Calculated properties

- La$_4$RuNi$_3$ in Pmm2, No. 25, on the lattice of La4RuAu3: HSEsol D(E) averaged from about 0.2 eV below to about 0.2 eV above E$_F$ 0.627 states/eV per atom
- PtPdAuGa in P4mm, No. 99: DFT-HSE06 D(E) averaged from about 0.2 eV below to about 0.2 eV above E$_F$ 0.233 states/eV per atom, average electron speed at the Fermi level 10.31 10⁵ m/s, G$_H$ 48.13 GPa, Hill-averaged Young's modulus 132.3 GPa, second-order elastic constant C$_{11}$ 236.1 GPa, second-order elastic constant C$_{12}$ 137.4 GPa
- Ru$_3$Pt$_5$ in Cmmm, No. 65: DFT-PBEsol D(E) averaged from about 0.2 eV below to about 0.2 eV above E$_F$ 1.318 states/eV per atom
- Ca$_2$Co$_3$NiSi$_4$ in C222, No. 21: DFT-HSE06 D(E) averaged from about 0.2 eV below to about 0.2 eV above E$_F$ 0.288 states/eV per atom